Computed values

formula	theory	remark	refractive index at 1550 nm
amorphous Ge36As13Se28Te23	r2SCAN with HSE06's shift	a learned potential made the glass	3.559
a-Ge<sub>26</sub>Se<sub>60</sub>Te<sub>14</sub>	r2SCAN with HSE06's shift	a learned potential made the glass	2.690
amorphous As49Se28S23	r2SCAN with HSE06's shift	a learned potential made the glass	2.783
a-Ge<sub>39</sub>Se<sub>40</sub>Te<sub>21</sub>	r2SCAN with HSE06's shift	a learned potential made the glass	3.200